DFT results

| compound | symmetry | case | method | remark | result |
|---|---|---|---|---|---|
| KAuSe | Cmcm, #63 | hydrogen interstitial | DD-RSH-CAM | - | charge-state transition level (−/+) referenced to the VBM 1.85 eV; charge-state transition level (−/+) under the CBM 1.65 eV |
| Ba2ZnO3 | C2/c, #15 | interstitial zinc | HSE06 | further charges may be stable | charge-state transition level (0/2+) referenced to the VBM 3.00 eV; charge-state transition level (0/2+) under the CBM 1.40 eV |
| beta-Si3N4 | - | carbon dopant on a silicon site | HSE06 | C_Si(-4) can rearrange into a lower defect; some electrons of C_Si(-4) may be the host's own; C_Si(-4) may not be converged | charge-state transition level (4−/2−) referenced to the VBM 5.40 eV; charge-state transition level (4−/2−) under the CBM 0.38 eV |
| Y2Se3 | Fddd | Mg on Y's site, site 16g at 0.12 0.12 0.04 | r2SCAN+rVV10 with HSE06 band edges | further charges may be stable | charge-state transition level (−/0) referenced to the VBM 0.39 eV; charge-state transition level (−/0) under the CBM 1.69 eV |
| chalcopyrite AgAlTe2 | - | interstitial tellurium | r2SCAN+rVV10 with HSE06 band edges | further charges may be stable | charge-state transition level (+/2+) referenced to the VBM 0.06 eV; charge-state transition level (+/2+) under the CBM 2.06 eV; charge-state transition level (0/+) referenced to the VBM 0.34 eV; charge-state transition level (0/+) under the CBM 1.78 eV; charge-state transition level (2−/0) referenced to the VBM 1.79 eV; charge-state transition level (2−/0) under the CBM 0.32 eV |
| ZnAs2 | P21/c | Se on As's site, site 4e at 0.07 0.74 0.89 | HSE06 | further charges may be stable | charge-state transition level (−/+) referenced to the VBM 0.87 eV; charge-state transition level (−/+) under the CBM 0.04 eV |
| Cu3GaAl2Se6 | C2, #5 | magnesium dopant on an aluminum site, on the 2b lattice site at 0, 0.75, 0.5 | HSE06 | - | charge-state transition level (−/0) referenced to the VBM 0.08 eV; charge-state transition level (−/0) under the CBM 1.83 eV |
| Ba4Zr3O10 | I4/mmm, #139 | potassium dopant on a barium site, Wyckoff 4e, x = 0, y = 0, z = 0.3 | DD-RSH-CAM | - | charge-state transition level (0/+) referenced to the VBM 1.40 eV; charge-state transition level (0/+) under the CBM 4.50 eV; charge-state transition level (−/0) referenced to the VBM 1.61 eV; charge-state transition level (−/0) under the CBM 4.29 eV |